| formula | symmetry | system | method | remark | result |
|---|---|---|---|---|---|
| ordered Sr0.75Ca0.25ClBr | Cm | - | GGA-PBEsol | doubtful | m_h* (harmonic average over directions) 1.812 m₀ |
| ScZrN2 | P4/mmm | -1.5% uniaxial strain along [110], other dimensions held | HSE | - | calculated bandgap energy 0.00 eV |